DFT results

HSE06 on r²SCAN geometries gives a Ga atom (with a share of the trapped electrons; neighbours O at 1.88, 1.89 and 1.95 Å; nearest metal Zn at 2.46 Å; 1.91 Å from the defect) at an O vacancy (charge 0; the missing O was bonded to 1 Ga and 3 Zn; nearest metals Zn at 1.2 Å, Ga at 1.9 Å, Zn at 2.3 Å, Zn at 2.6 Å and Zn at 3.6 Å) in amorphous mixed oxide of indium, gallium and zinc in the atomic proportions 2:1:2 (remark: such values missed their lab check; a learned potential made the glass) a NQCC C_Q for Ga-71 of 19.7 MHz and an EFG asymmetry parameter η of 0.69.
harmonic transition-state theory on RPBE//rev-vdW-DF2 predicts that CH3CN* dissociation to CH2CN* and H* on the Al/Co-terminated CoAl(110) surface at a preadsorbed Al coverage of 14.3 nm⁻² (0.91 nm² cell) has a log₁₀ of the forward rate constant kf (s⁻¹) at 200 °C of 3.0, a log₁₀ of the forward rate constant kf (s⁻¹) at 300 °C of 4.7, a log₁₀ of the forward rate constant kf (s⁻¹) at 400 °C of 5.9, a log10 of the backward rate constant in site⁻¹ s⁻¹ at 300 °C and unit coverages of -3.6 and a log10 of the reactive uptake coefficient per gas-surface collision at T = 300 °C of -8.0.
RPBE predicts that Zn_2 cluster on the clean Ta-terminated θ-TaN(0001) surface (unreacted with the surface) (remark: the same calculation in r2SCAN+rVV10 missed its lab check) has a heaped or upright minus flat-lying energy difference of 0.94 eV.
RPBE//r²SCAN+rVV10 gives the reaction 1/2 N2(g) → N(surface) on initially clean Nb(110) after adsorption of 3.3 N atoms per nm² (0.92 nm² cell) (remark: r2SCAN+rVV10 missed its lab check) a mean reaction energy between zero coverage and this coverage of -2.25 eV and a mean ΔE_rxn from 1.1 nm⁻² up to this coverage of -2.20 eV.
hybrid DFT (HSE06) gives a pair made of substitutional Mg and substitutional Sn (MgC–SnC) in C in Fd-3m (charge +1, spin 1/2, about Cs symmetry, nucleus: C with 4 C at 1.52 to 1.55 Å, 2.37 Å from the atom with the most spin, mean of 4 alike) an isotropic HFCC for ¹³C of 7.72 MHz, a dipolar ¹³C hyperfine coupling constant T (A∥ = a_iso + 2T) of 2.48 MHz, a N↑ − N↓ in the atom's Voronoi cell of 0.016 electrons, a s-orbital spin population in the atom's PAW sphere of 0.001 electrons and a p-orbital spin population in the atom's PAW sphere of 0.012 electrons.
hybrid DFT (HSE06) predicts that a Si dangling bond (backed by two Si and one Ge) with N in place of the Si near the interface of HfO2/SiO2 on Si0.5Ge0.5(001) strained to Si (0.6 Å into the Si0.5Ge0.5 from interface 1, the upper (001) face of Si0.5Ge0.5 against SiO2) (remark: one site in one model) has a net spin moment, q = 0 of 0.00 μ_B, a N–Si bond length, the shortest bond of the N atom, in charge state 0 of 1.807 angstrom and a partial charge of the nitrogen atom from intrinsic atomic orbitals, charge state 0 of -0.94 e.
rev-vdW-DF2 predicts that an ordered monolayer of the amine C10H6F17N (R-NH2 → RNH2*, R = 1H,1H,2H,2H-perfluorodecyl) on Ag(111) (clean surface) (2.32 molecules per nm², 1 per cell) (remark: not checked against measurements) has an energy change per molecule on reaction of the gas with the uncoated surface (negative if energy is released) of -1.25 eV, an area-normalised energy of reaction between the uncoated substrate and the vapour (negative when exothermic) of -2.9 eV/nm² and a work function of the unfunctionalized surface of 4.77 eV.
DFT (r2SCAN) predicts that an O atom (bonded to 1 In and 2 Ga; 3.61 Å from the defect) at an O vacancy holding two H (charge +2; as one H on metal and a hydroxyl; the missing O was bonded to 1 In, 1 Ga and 1 Zn; nearest metals Zn at 1.9 Å, Ga at 2.1 Å, In at 2.9 Å, Ga at 3.3 Å and Ga at 3.3 Å) in amorphous mixed oxide of indium, gallium and zinc in the atomic proportions 1:2:1 (remark: such values missed their lab check; a learned potential made the glass) has a ¹⁷O C_Q of -3.73 MHz and an EFG asymmetry parameter η of 0.88.
r²SCAN molecular dynamics predicts that one impact of a neutral 50 eV Ar atom on α-cristobalite SiO2(101) with 4.9 single silanols per nm², after adding 4.9 HCl per nm² (incident along the normal, aimed at a point 0.1 Å from the highest Si atom, on a line that passes 1.42 Å from Cl 2.3 Å above the top and 0.07 Å from H 0.8 Å above the top, slab at 0 K, depths below the host's highest atom, negative above it) (remark: one trajectory, not a mean) has a projectile depth at 0.8 fs of -5.68 angstrom, a projectile depth at 5 fs of -5.03 angstrom, a projectile depth at 9.2 fs of -4.38 angstrom, a projectile depth at 13.4 fs of -3.74 angstrom, a projectile depth at 17.7 fs of -3.12 angstrom and a projectile depth at 22.4 fs of -2.52 angstrom.
PBEsol on HSE06 geometries gives Si on C's site next to vanadium (V, which isn't a vacancy) on Si's site in 4H-SiC in P63mc (4H polytype, charge +2, spin 1/2, on the hexagonal site of C and the hexagonal site of Si, about Cs symmetry, nucleus: V with 4 C at 2.14 to 2.39 Å and 6 Si at 2.17 to 2.64 Å, part of the defect and with the most spin) (remark: transition-metal guests' couplings missed their lab check; the orbital term is left out, and may be large) an A_iso(⁵¹V) of -38.4 MHz and an axial anisotropy (A∥ − A_iso)/2 of the ⁵¹V hyperfine tensor of -56.5 MHz.
PBE0-D3(BJ) on r²SCAN+rVV10 geometries predicts that the reaction B-C + CH3OH → B-OCH3 + H-C of one molecule with one B-C bond in amorphous Si28B24N54C8H10 cell representing SiBCN with 8 at.% H (at one 1.65 Å bond picked for a low transition state, with the attacked B bonded to 2 N and 1 C, and the leaving C to 3 B and 1 Si at angles of 103°, 113° and 117° to the bond) (remark: barely checked against measurements; the glass is a bond-switching model; this glass's gap and easiest reactions may be those of defects; probably about 0.2 eV too low, to judge by coupled cluster on molecules) has an ETS (vs. free gas + empty glass) of 0.75 eV and a barrier height from the molecule's lowest-energy configuration adjacent to the bond of 1.50 eV.
r²SCAN+rVV10 gives the band of the antisymmetric N-C stretch of CH3 bonded to N (one mode per cell) at the reacting site after the step N-H* + Mo(NtBu)2(NMe2)2 → N-Mo(NtBu)2(NMe2)* + HNMe2 on β-Si3N4(0001) (NH2: 6.0 nm⁻², NH: 6.0 nm⁻²) (1.5 nm² cell) (remark: the product may have lower forms) an average length of the bonds undergoing the stretching vibration of 1.449 angstrom, a Cartesian interatomic force constant along the bond of 20.0 eV/Å² and a portion of the band attributable to the stated motion of 76 %.